Calculations on an In atom (neighbours O at 2.07, 2.08, 2.11, 2.14 and 2.19 Å; nearest metal Ga at 3.14 Å; 5.97 Å from the defect) at an O vacancy with one H 6.0 Å away (charge 0; as H on metal; the missing O was bonded to 1 In and 2 Ga; the metals nearest to the vacant site are In at 2.0 Å, Zn at 2.2 Å, Ga at 2.5 Å, Ga at 3.0 Å and In at 3.1 Å) in non-crystalline In–Ga–Zn oxide with [In]:[Ga]:[Zn] = 2:3:1 with LAK on r2SCAN geometries (remark: not checked against measurements; a learned potential made the glass; the isotropic part lacks core polarization; this form is never the stable one in HSE06) yield an a_iso(¹¹⁵In) of 24.1 MHz, a ¹¹⁵In hyperfine coupling tensor principal component (smallest in magnitude) of 22.5 MHz, a principal value of A(¹¹⁵In) with the second-largest magnitude of 24.0 MHz and a principal ¹¹⁵In hyperfine coupling constant of greatest magnitude of 25.8 MHz.

With HSE06 on r2SCAN geometries, we obtain for an In atom (neighbours O at 2.07, 2.16, 2.23 and 2.24 Å; nearest metal In at 3.17 Å; 1.92 Å from the defect) with the most spin in its sphere at an O vacancy holding one H (charge 0; as H on metal; the missing O was bonded to 2 In and 1 Zn; nearest metals In at 1.9 Å, In at 2.1 Å, Zn at 2.1 Å, Ga at 3.3 Å and Zn at 3.4 Å) in amorphous InGaZnO4 (cooled at 3 K/ps) (remark: not checked against measurements; a learned potential made the glass; it may ionize in a larger cell; this method's Ga and In couplings were 30 to 70% too small in two measured radicals; the isotropic part lacks core polarization; this form is never the stable one in HSE06) an a_iso(¹¹⁵In) of 3793 MHz, a ¹¹⁵In hyperfine coupling tensor principal component (smallest in magnitude) of 3732 MHz, a principal value of A(¹¹⁵In) with the second-largest magnitude of 3739 MHz and a principal ¹¹⁵In hyperfine coupling constant of greatest magnitude of 3908 MHz.

With r²SCAN, we obtain for an In atom (neighbours O at 2.10, 2.14, 2.16, 2.43 and 2.44 Å; nearest metal Ga at 2.90 Å; 3.36 Å from the defect) with the most spin in its sphere at an O vacancy holding one H (charge 0; as H on metal; the missing O was bonded to 1 In and 2 Ga; nearest metals Ga at 1.7 Å, Ga at 1.9 Å, Ga at 3.0 Å, Ga at 3.2 Å and In at 3.3 Å) in amorphous In-Ga mixed oxide with a molar In-to-Ga ratio of 1:2 (remark: not checked against measurements; a learned potential made the glass; it may ionize in a larger cell; this method's Ga and In couplings were 30 to 70% too small in two measured radicals; the isotropic part lacks core polarization; this form is never the stable one in HSE06) an a_iso(¹¹⁵In) of 2703 MHz, a ¹¹⁵In hyperfine coupling tensor principal component (smallest in magnitude) of 2649 MHz, a principal value of A(¹¹⁵In) with the second-largest magnitude of 2656 MHz and a principal ¹¹⁵In hyperfine coupling constant of greatest magnitude of 2805 MHz.

With r²SCAN, we obtain for an In atom (neighbours O at 2.05, 2.11, 2.13, 2.22 and 2.24 Å; nearest metal Zn at 3.06 Å; 4.64 Å from the defect) at an O vacancy with one H 2.7 Å away (charge 0; as H on metal; the missing O was bonded to 1 In and 3 Zn; the metals nearest to the vacant site are Zn at 1.8 Å, Zn at 1.9 Å, Zn at 1.9 Å, In at 2.6 Å and In at 2.9 Å) in amorphous In-Zn oxide (In:Zn = 1:2) (remark: not checked against measurements; a learned potential made the glass; it may ionize in a larger cell; this method's Ga and In couplings were 30 to 70% too small in two measured radicals; the isotropic part lacks core polarization; this form is never the stable one in HSE06) an a_iso(¹¹⁵In) of 114 MHz, a ¹¹⁵In hyperfine coupling tensor principal component (smallest in magnitude) of 113 MHz, a principal value of A(¹¹⁵In) with the second-largest magnitude of 114 MHz and a principal ¹¹⁵In hyperfine coupling constant of greatest magnitude of 116 MHz.

With HSE06 on r2SCAN geometries, we obtain for an In atom (neighbours O at 2.06, 2.14, 2.16, 2.18 and 2.25 Å; nearest metal Zn at 3.04 Å; 5.19 Å from the defect) at an O vacancy with one H 4.0 Å away (charge 0; as H on metal; the missing O was bonded to 1 Ga and 3 Zn; the metals nearest to the vacant site are Zn at 1.6 Å, Zn at 1.7 Å, Zn at 1.8 Å, Zn at 3.5 Å and Zn at 3.5 Å) in non-crystalline In–Ga–Zn oxide with [In]:[Ga]:[Zn] = 1:3:6 (remark: not checked against measurements; a learned potential made the glass; this method's Ga and In couplings were 30 to 70% too small in two measured radicals; the isotropic part lacks core polarization; this form is never the stable one in HSE06) an a_iso(¹¹⁵In) of 36.8 MHz, a ¹¹⁵In hyperfine coupling tensor principal component (smallest in magnitude) of 34.8 MHz, a principal value of A(¹¹⁵In) with the second-largest magnitude of 35.2 MHz and a principal ¹¹⁵In hyperfine coupling constant of greatest magnitude of 40.5 MHz.

Calculations on an In atom (neighbours O at 2.09, 2.14, 2.14, 2.18, 2.19 and 2.47 Å; nearest metal In at 3.24 Å; 4.74 Å from the defect) at an O vacancy with one H 3.4 Å away (charge 0; as H on metal; the missing O was bonded to 2 In and 1 Ga; the metals nearest to the vacant site are In at 2.0 Å, In at 2.1 Å, In at 3.4 Å, In at 3.5 Å and In at 3.7 Å) in amorphous In-Ga mixed oxide with a molar In-to-Ga ratio of 3:1 with LAK on r2SCAN geometries (remark: not checked against measurements; a learned potential made the glass; the isotropic part lacks core polarization; this form is never the stable one in HSE06) yield an a_iso(¹¹⁵In) of 52.1 MHz, a ¹¹⁵In hyperfine coupling tensor principal component (smallest in magnitude) of 48.9 MHz, a principal value of A(¹¹⁵In) with the second-largest magnitude of 49.6 MHz and a principal ¹¹⁵In hyperfine coupling constant of greatest magnitude of 57.9 MHz.

With LAK on r2SCAN geometries, we obtain for an In atom (neighbours O at 2.15, 2.16, 2.18, 2.26, 2.28 and 2.31 Å; nearest metal In at 3.14 Å; 2.4 Å from the defect) at an O vacancy with one H 4.2 Å away (charge 0; as H on metal; the missing O was bonded to 1 In and 2 Ga; the metals nearest to the vacant site are In at 1.9 Å, Zn at 2.0 Å, In at 2.4 Å, In at 2.5 Å and Ga at 3.4 Å) in non-crystalline In–Ga–Zn oxide with [In]:[Ga]:[Zn] = 4:1:1 (remark: not checked against measurements; a learned potential made the glass; the structure isn't a minimum in HSE06; the isotropic part lacks core polarization; this form is never the stable one in HSE06) an a_iso(¹¹⁵In) of -38.3 MHz, a ¹¹⁵In hyperfine coupling tensor principal component (smallest in magnitude) of -36.9 MHz, a principal value of A(¹¹⁵In) with the second-largest magnitude of -38.4 MHz and a principal ¹¹⁵In hyperfine coupling constant of greatest magnitude of -39.8 MHz.

Calculations on an In atom (neighbours O at 2.11, 2.13, 2.14, 2.14 and 2.18 Å; nearest metal Zn at 3.14 Å; 4.79 Å from the defect) at an O vacancy holding one H (charge 0; as H on metal; the missing O was bonded to 2 In and 1 Zn; nearest metals In at 2.1 Å, In at 2.2 Å, Zn at 2.8 Å, In at 3.5 Å and Zn at 3.7 Å) in amorphous In-Zn mixed oxide with a molar In-to-Zn ratio of 2:1 with LAK on r2SCAN geometries (remark: not checked against measurements; a learned potential made the glass; it may ionize in a larger cell; the isotropic part lacks core polarization; this form is never the stable one in HSE06) yield an a_iso(¹¹⁵In) of 72.5 MHz, a ¹¹⁵In hyperfine coupling tensor principal component (smallest in magnitude) of 71.8 MHz, a principal value of A(¹¹⁵In) with the second-largest magnitude of 72.2 MHz and a principal ¹¹⁵In hyperfine coupling constant of greatest magnitude of 73.4 MHz.

With r²SCAN, we obtain for an In atom (neighbours O at 2.05, 2.16, 2.22 and 2.44 Å; nearest metal In at 3.11 Å; 1.83 Å from the defect) with the most spin in its sphere at an O vacancy with one H 2.4 Å away (charge 0; as H on metal; the missing O was bonded to 1 In and 2 Ga; the metals nearest to the vacant site are In at 1.8 Å, In at 2.4 Å, Ga at 2.6 Å, Zn at 3.0 Å and Ga at 3.5 Å) in non-crystalline In–Ga–Zn oxide with [In]:[Ga]:[Zn] = 2:1:1 (remark: not checked against measurements; a learned potential made the glass; this method's Ga and In couplings were 30 to 70% too small in two measured radicals; the isotropic part lacks core polarization; this form is never the stable one in HSE06) an a_iso(¹¹⁵In) of 5601 MHz, a ¹¹⁵In hyperfine coupling tensor principal component (smallest in magnitude) of 5494 MHz, a principal value of A(¹¹⁵In) with the second-largest magnitude of 5504 MHz and a principal ¹¹⁵In hyperfine coupling constant of greatest magnitude of 5803 MHz.

With HSE06 on r2SCAN geometries, we obtain for an In atom (neighbours O at 2.07, 2.10, 2.12, 2.15 and 2.29 Å; nearest metal In at 3.21 Å; 3.31 Å from the defect) at an O vacancy with one H 2.4 Å away (charge 0; as H on metal; the missing O was bonded to 2 In, 1 Ga and 1 Zn; the metals nearest to the vacant site are In at 2.0 Å, In at 2.0 Å, In at 2.6 Å, In at 3.3 Å and Ga at 3.5 Å) in non-crystalline In–Ga–Zn oxide with [In]:[Ga]:[Zn] = 5:1:3 (remark: not checked against measurements; a learned potential made the glass; the structure isn't a minimum in HSE06; it may ionize in a larger cell; this method's Ga and In couplings were 30 to 70% too small in two measured radicals; the isotropic part lacks core polarization; this form is never the stable one in HSE06) an a_iso(¹¹⁵In) of 163 MHz, a ¹¹⁵In hyperfine coupling tensor principal component (smallest in magnitude) of 161 MHz, a principal value of A(¹¹⁵In) with the second-largest magnitude of 162 MHz and a principal ¹¹⁵In hyperfine coupling constant of greatest magnitude of 167 MHz.